Computed values

DFT-r2SCAN predicts that V_O with added F near the a-La2O3/a-SiO2 interface (at a depth of 3.1 Å in amorphous La2O3 from interface 1) (remark: one site in one model; a lower electronic state wasn't relaxed; not checked against measurements) has a binding energy (positive if bound) relative to a free F atom (charge -1 before and after) of 7.20 eV and a binding energy (positive if bound) relative to a free F atom (Fermi level at the CBM of amorphous La2O3) of 7.20 eV.
optB88-vdW//rev-vdW-DF2 predicts that Ru(dmpd)2* → Ru(CH3C(CH)CHC(CH2)CH3)(dmpd)* + H* on Ru(0001) at 7.5 NH per nm² precoverage (1.59 nm² cell, dmpd: 2,4-dimethylpentadienyl) (remark: the same calculation in rev-vdW-DF2 missed its lab check on clean surfaces' barriers; the layer has a lower arrangement that the search missed) has an energy of the transition state relative to the gas-phase reactant of 0.32 eV.
LC-ωPBE-D3(BJ)/SMD//B3LYP-D4 with no outer waters predicts that the aqueous conversion of [Cu(C3H4N2)3(H2O)2]²⁺ (square pyramidal, doublet, ligand bound by 3 ring N, protonated at ring N ×3) to [Cu(C3H4N2)3(H2O)]²⁺ (square planar, doublet, ligand bound by 3 ring N, protonated at ring N ×3) (balanced by liquid water; ligand, in any protonation state: imidazole) (remark: not checked against measurements) has a standard Gibbs energy change at 25 °C of 7.1 kJ/mol.
LAK on r²SCAN geometries predicts that an In atom (bonded to 6 O at 2.08 to 2.65 Å) in amorphous In-Ga-Zn oxide (In:Ga:Zn = 3:2:1) (defect-free, quenched sample 6) (remark: such values missed their lab check, which had only other elements; a learned potential made the glass; the sign means little, as η is near 1) has a quadrupole coupling C_Q of ¹¹⁵In of 138 MHz.
DFT-r2SCAN predicts that TaSi2 (space group P6222) (C40 structure, in tension along [0001], other stresses relaxed) has a distance between the Si-Si neighbours that the load stretches most (at 12.5% tensile strain) of 2.786 Å and a distance between the Si-Si neighbours that the load stretches most (at 15% tensile strain) of 2.834 Å.
HSE06 on r²SCAN geometries predicts that helium interstitial at the 90-degree C-core basal-plane Shockley partial in SiC (space group P6_3mc) (4H polytype, Burgers vector 1/3⟨1-100⟩, line along ⟨11-20⟩, glide plane (0001), core structure: glide set, with the double-period reconstruction, one defect per 12.3 Å of line) (remark: not checked against measurements) has a most stable charge state (at the core, Fermi level at mid-gap) of 0.00 e and a most stable charge state (in the bulk, Fermi level at mid-gap) of 0.00 e.
DD-PBE0 on HSE06 geometries gives a fluorine–vacancy defect pair (F_O–V_Ge) in alpha-quartz GeO2 (charge 0, spin 1/2, about C1 symmetry, nucleus: Ge with 4 O at 1.74 to 1.77 Å, 1.77 Å from the atom with the most spin) a quadrupole coupling eQVzz/h of ⁷³Ge of 5.22 MHz and a net spin on the atom (in its Voronoi cell) of -0.005 electrons.
r²SCAN + transition-state theory predicts that hydrogen interstitial (H_i) in a-In-Ga-Zn-O with In:Ga:Zn = 2:1:2 (remark: a learned potential made the glass; the activation energy is too high, to judge by measurements) has a standard deviation over samples of the activation energy of the defect's diffusivity (charge +1, 100 to 400 °C) of 0.16 eV.
DD-r²SCAN gives phosphorus on the gallium site (P_Ga) in cubic GaP (spin-polarized, total moment 0 μB at charge state 0 and 1 μB at charge state -1) a mass-weighted displacement ΔQ between the charge states (0/-1) of 2.09 amu^½ Å and a largest displacement of an atom between the charge states (0/-1) of 0.21 Å.
PBEsol on r²SCAN+rVV10 geometries predicts that a shorted metal-ferroelectric-metal structure of Pca2_1 HfO2(111) with Ru(0001) as top and bottom electrodes (6 cation planes thick, hcp Ru strained to fit the film, abrupt single-domain model, polarization counted from cubic fluorite, with 1/2 O added for each outermost cation at its top interface, polarized away from the top interface) (remark: not checked against measurements) has an out-of-plane electric field in the film (negative if it opposes the polarization) of -2.0 MV/cm.
r²SCAN+rVV10 gives the reaction O-H* + SiCl4 → O-SiCl3* + HCl (first ligand exchange) on hydroxylated wurtzite ZnO (0001) bearing 5.6 bridging OH/nm² (simulation cell of area 1.08 nm²) (remark: the polar slab has an unscreened field; the saddle covers only part of the step) a change in the cell's outward dipole (at the transition state, from the surface before the step) of -1.08 e Å.
DFT-r2SCAN predicts that an In atom (bonded to 4 O; to 5 O without the defect; 2.54 Å from the defect) at an O vacancy (charge +2; the missing O was bonded to 1 In and 2 Zn; nearest metals Zn at 2.1 Å, Zn at 2.1 Å, In at 2.5 Å, In at 3.4 Å and Zn at 3.5 Å) in amorphous In-Zn oxide (In:Zn = 1:1) (remark: such values missed their lab check, which had only other elements; a learned potential made the glass) has a quadrupole coupling C_Q of ¹¹⁵In of 249 MHz and a field-gradient asymmetry η of 0.26.
r²SCAN molecular dynamics gives a struck N lattice atom in BN (hexagonal BN structure, atom with 3 B neighbours, 192 atoms at 0 K, lattice from r2SCAN+rVV10, recoil direction [0.76 -1 0.24 -0.22] (24° from a bond), passing 0.6 Å from the B atom 1.3 Å along the path) a farthest excursion of the struck atom (after a recoil of 11.9 eV) of 0.93 Å, a farthest excursion of the struck atom (after a recoil of 17.2 eV) of 1.45 Å, a farthest excursion of the struck atom (after a recoil of 20.6 eV) of 1.62 Å, a farthest excursion of the struck atom (after a recoil of 24.8 eV) of 1.79 Å, a farthest excursion of the struck atom (after a recoil of 29.7 eV) of 2.30 Å and a farthest excursion of the struck atom (after a recoil of 32.6 eV) of 3.33 Å.
DFT-r2SCAN predicts that an O atom (neighbours In at 2.13 Å (which has 5 O), In at 2.17 Å (6 O), In at 2.33 Å (4 O), In at 2.33 Å (6 O); 2.11 Å from the defect) at an O vacancy holding one H (charge -1; as H on metal; the missing O was bonded to 3 In and 1 Ga; nearest metals In at 1.9 Å, In at 2.0 Å, Ga at 2.1 Å, In at 2.7 Å and Ga at 3.7 Å) in amorphous In-Ga-O with In:Ga = 3:1 (remark: not checked against measurements; a learned potential made the glass; it may ionize in a larger cell; metals trap two of the electrons, and in HSE06 such forms are almost never as stable as charge +1; without the cell's charged background, about 0.2 eV higher per unit of positive charge; with the core hole its sign may differ) has an initial-state O 1s binding-energy shift (relative to its element's mean in the defect-free film) of 0.13 eV and an initial-state O 1s binding-energy shift (relative to the same atom without the defect) of -0.37 eV.
DFT-r2SCAN predicts that a boron–calcium defect pair (B_Al–Ca_Al) in wurtzite AlN (space group P6_3mc) (charge state -1) has a Bader charge of N (mean over 2 atoms 3.0 Å from the defect's centre) of -2.31 e, a Bader charge of N (one atom 3.6 Å from the defect's centre) of -2.33 e, a Bader charge of Al (mean over 2 atoms 3.8 Å from the defect's centre) of 2.39 e, a Bader charge of Al (one atom 4.2 Å from the defect's centre) of 2.39 e and a Bader charge of Al (one atom 4.4 Å from the defect's centre) of 2.40 e.
r²SCAN with semicore states predicts that an O atom (bonded to 2 In and 1 Ga at 1.83 to 2.22 Å) in amorphous In-Ga-O with In:Ga = 2:1 (quenched structure 3, no defects) (remark: such values missed their lab check; a learned potential made the glass) has a quadrupole coupling C_Q of ¹⁷O of 5.14 MHz.
PBEsol + Landauer transport gives Si in the Cu (fcc) Σ7 (111) twist grain boundary (dopant on Cu site, 0.86 dopant atoms/nm²) (remark: the same calculation in r2SCAN missed its lab check on pure metals' clean boundaries; the solute changed the boundary's structure; may not be converged) a specific resistance added to the clean boundary's of 0 fΩ m², a specific resistance of 0.106 fΩ m², a mean electron reflection probability of 10.6 % and a Landauer conductance per area of 0.9970 ×10¹⁵ S/m².
r²SCAN+rVV10 predicts that tetragonal (P42/nmc) ZrO2 co-doped with 9.38 at.% Ga and 9.38 at.% V (cation basis) (stress-free, Zr26Ga3V3O64 SQS supercell, one configuration) (remark: the tetragonal cell is distorted, and is tetragonal only on average) has a mean Bader charge of Ga of 2.00 e, a mean Bader charge of Zr of 2.69 e, a mean Bader charge of V of 2.36 e and a mean Bader charge of O of -1.30 e.
DFT-PBEsol gives 1L Al2Se2Te (α-In2Se3 prototype, bottom→top Se-Al-Se-Al-Te) (polar form taken as the one with the 4-coordinated metal below, here a different polar stacking, AbBaC, on its own optimized lattice) (remark: not checked against measurements; the gap closes away from the polar form, so it's sensitive to the k-mesh) an energy relative to the polar form of 10.21 meV per 5-atom cell.
DFT-r2SCAN gives the 12 O atoms (those within 4 Å of the defect) at an O vacancy (charge 0; the missing O was bonded to 2 In and 1 Ga; nearest metals In at 1.3 Å, In at 1.8 Å, Ga at 2.9 Å, Zn at 3.3 Å and Zn at 3.5 Å) in amorphous multicomponent oxide with In, Ga and Zn cations in a mole ratio of 1:3:2 (remark: not checked against measurements; a learned potential made the glass) a mean initial-state O 1s binding-energy shift (relative to the same atoms without the defect) of 0.00 eV.
LC-ωPBE-D3(BJ)/SMD//B3LYP-D4 with no outer waters predicts that the ligand substitution reaction [Bi(NH3)2(H2O)6]³⁺ + NH3 → [Bi(NH3)3(H2O)5]³⁺ + H2O in water (remark: the same calculation in ωB97M-V/SMD missed its lab check; the method's mean absolute error on like measurements is 10.4 log units) has a log10 of the binding constant at 25 °C of 5.1.
optB88-vdW//rev-vdW-DF2 predicts that RuCl2(CO)3(a) → RuCl2(CO)2(a) + CO(a), RuAl(110), Al/Ru termination (remark: the same calculation in rev-vdW-DF2 missed its lab check; the barrier may be too low, as DFT didn't follow the whole path; it probably has a faster way to split) has an activation barrier from the adsorbed reactant of 0.28 eV and an energy of the transition state relative to the gas-phase reactant of -4.38 eV.
r²SCAN with half a core hole gives an O atom (neighbours Ga at 1.83 Å (which has 4 O), Ga at 1.88 Å (5 O), In at 2.14 Å (5 O)) in amorphous multicomponent oxide with In, Ga and Zn cations in a mole ratio of 1:4:1 (sample 2, generated by quenching, no defect introduced, smeared by 1 eV, energy axis anchored to the peak position measured for ZnO) (remark: not checked against measurements; a learned potential made the glass) a peak cross-section of the O K-edge absorption (1st of 5 peaks) of 1.11 Mb, a peak cross-section of the O K-edge absorption (2nd of 5 peaks) of 0.78 Mb, a peak cross-section of the O K-edge absorption (3rd of 5 peaks) of 0.99 Mb, a peak cross-section of the O K-edge absorption (4th of 5 peaks) of 0.64 Mb and a peak cross-section of the O K-edge absorption (5th of 5 peaks) of 0.51 Mb.
TASK gives substitutional N on an O site near the amorphous Al2O3/amorphous InGaZn4O7 interface (distance to interface 1 = 1.0 Å, in a-InGaZn4O7, nearest neighbors 1 × Al, 2 × Ga, 1 × Zn) (remark: one site in one model; includes a wider rearrangement of the stack; not converged with the cell's size; the same calculation in HSE06 missed its lab check) an effective correlation energy U (charge +3) of 1.55 eV.
r²SCAN molecular dynamics predicts that the recoil ejection of Cl from the surface of initially bare TiN(100), then modified (N replaced by 3 Cl: 2.8 per nm²) (kick along the outward normal to the Cl atom, which has 3 Cl-Ti bonds to the surface and lies 1.02 Å below the highest atom, 0.71 nm² cell at 0 K, one trajectory after a recoil of 5.088 eV) (remark: the fragment may still share charge with the slab where its flight was stopped) has a rise of the Cl (at 9.98 fs) of 0.52 Å, a rise of the Cl (at 21.4 fs) of 1.05 Å, a rise of the Cl (at 34.53 fs) of 1.58 Å, a rise of the Cl (at 47.16 fs) of 2.02 Å, a rise of the Cl (at 63.93 fs) of 2.52 Å and a rise of the Cl (at 83.58 fs) of 3.04 Å.
RPBE//rev-vdW-DF2 predicts that the surface reaction CH3CH(CH2)CH3(a) → CH3C(CH2)CH3(a) + H(a) on the Al termination of Al3Ta(110) in the presence of 17.2 preadsorbed Al atoms per nm² (A = 1.4 nm²) (remark: it binds differently on the clean surface) has an energy of the transition state less that on the clean surface, both relative to the gas of 0.42 eV.
DD-PBE0 + transition-state theory with r²SCAN prefactors gives an O vacancy in amorphous InGaZnO4 (cooled at 270 K/ps) (mean over sites) (remark: a learned potential made the glass; not checked against measurements; leaves out hops that are too fast for the theory, which lowers the mean) a log10 of the lowest-barrier hop's rate per second (charge +2, the vacancy moves, at 100 °C) of 3.8.
DFT (LDA) gives an antiparallel bilayer of CdI2-type ZnBr2 on PtSe2 in AbC CbA stacking (site letters run upward, cations lowercase and anions uppercase, layers constrained to equal in-plane lattice constants) (remark: not checked against measurements) an energy relative to AbC AcB stacking of 49.51 meV per unit cell, an interlayer spacing between the facing atomic planes of 3.725 Å and an electrostatic potential step (vacuum above minus below) of 108.8 mV.
HSE06 on r²SCAN geometries predicts that an O atom (bonded to 1 In and 2 Ga; 2.92 Å from the defect) at an O vacancy (charge 0; the missing O was bonded to 1 In and 2 Ga; nearest metals Ga at 1.6 Å, In at 1.7 Å, Ga at 1.9 Å, Ga at 3.0 Å and Ga at 3.4 Å) in amorphous In-Ga-O with In:Ga = 1:2 (remark: such values missed their lab check; a learned potential made the glass) has a quadrupole coupling C_Q of ¹⁷O of 5.60 MHz.
DFT-HSE06 gives F_O in amorphous In-Ga-Zn-O (In:Ga:Zn = 1:1:4) (mean of the values at the individual sites) (remark: a learned potential made the glass; not checked against measurements; a lower hop is often missed; one hop doesn't show how mobile it is) a lowest single-hop barrier (charge +1, F moves to another place) of 1.49 eV.
DFT (LDA) predicts that polar orthorhombic (Pca21) ZrO2 with Sr on 6.25% of the cation sites and Nb on 12.5% of the cation sites (stress-free, one SQS (Zr26Nb4Sr2O64), homogeneous switching, polar layers become spacers and spacers become polar) (remark: the same calculation in r2SCAN+rVV10 missed its lab check; real films switch at far lower fields) has an intrinsic coercive field from the path's steepest slope (forward) of 5.8 MV/cm and an intrinsic coercive field from the path's steepest slope (backward) of 7.6 MV/cm.
LAK on r²SCAN geometries predicts that an O atom (bonded to 1 Ga and 2 Zn; 3.13 Å from the defect) at an O vacancy (charge +2; the missing O was bonded to 1 Ga and 2 Zn; nearest metals Zn at 1.7 Å, Ga at 2.6 Å, Zn at 3.1 Å, Zn at 3.2 Å and Ga at 3.3 Å) in amorphous Ga-Zn oxide (Ga:Zn = 1:2) (remark: such values missed their lab check; a learned potential made the glass) has a quadrupole coupling C_Q of ¹⁷O of 4.48 MHz.